{"compound": "gas-phase reaction MoO2(acac)2 + C6H5OH → MoO(OC6H5)(acac)2(OH)", "system": "second reactant: a molecular model of a phenolic hydroxyl; surface modeled: an oxidised carbon mask, or a resist; acac: acetylacetonate", "method": "transition-state theory with Eckart tunneling on PBE0-D3(BJ)//ωB97X-D3(BJ)", "remark": "not checked against measurements", "log₁₀[k_∞(100 °C)/(cm³ molec⁻¹ s⁻¹)]": -28.5, "log₁₀[k_∞(200 °C)/(cm³ molec⁻¹ s⁻¹)]": -26.2, "log₁₀[k_∞(300 °C)/(cm³ molec⁻¹ s⁻¹)]": -24.6, "log₁₀[k_∞(400 °C)/(cm³ molec⁻¹ s⁻¹)]": -23.4}
{"compound": "gas-phase proton-transfer reaction Hf(OH)2Cl2 + H2O → Hf(OH)3Cl + HCl", "method": "transition-state theory with Eckart tunneling on CCSD(T)//ωB97X-D3(BJ)", "remark": "the same calculation in ωB97M-V missed its lab check on rates; its basis overbinds saddles with such heavy atoms, so the barrier is probably too low", "log₁₀[k_∞(100 °C)/(cm³ molec⁻¹ s⁻¹)]": -16.5, "log₁₀[k_∞(200 °C)/(cm³ molec⁻¹ s⁻¹)]": -15.8, "log₁₀[k_∞(300 °C)/(cm³ molec⁻¹ s⁻¹)]": -15.3, "log₁₀[k_∞(400 °C)/(cm³ molec⁻¹ s⁻¹)]": -14.9}
{"compound": "gas-phase proton-transfer reaction SiH(CH3)3 + PH3 → CH3SiH(CH3)PH2 + CH4", "method": "transition-state theory with Eckart tunneling on CCSD(T)//ωB97X-D3(BJ)", "remark": "the same calculation in ωB97M-V missed its lab check on rates", "log₁₀[k_∞(100 °C)/(cm³ molec⁻¹ s⁻¹)]": -53.1, "log₁₀[k_∞(200 °C)/(cm³ molec⁻¹ s⁻¹)]": -44.8, "log₁₀[k_∞(300 °C)/(cm³ molec⁻¹ s⁻¹)]": -39.2, "log₁₀[k_∞(400 °C)/(cm³ molec⁻¹ s⁻¹)]": -35.3}
{"compound": "the gas-phase protolysis Co(CH2CHCH2)(CO)3 + CH3CH(CH3)OH → Co(CH3CH(CH3)O)(CO)3 + CH3CHCH2", "method": "transition-state theory with Eckart tunneling on r2SCAN-D4//ωB97X-D3(BJ)", "remark": "the same calculation in ωB97M-V missed its lab check on rates; needs a change of spin, so may be far slower; another path, which needs no crossing of spins, may set the rate", "log10(k_∞/cm³ molecule⁻¹ s⁻¹) at 100 °C on the triplet surface": -32.9, "log10(k_∞/cm³ molecule⁻¹ s⁻¹) at 200 °C on the triplet surface": -28.9, "log10(k_∞/cm³ molecule⁻¹ s⁻¹) at 300 °C on the triplet surface": -26.3, "log10(k_∞/cm³ molecule⁻¹ s⁻¹) at 400 °C on the triplet surface": -24.4}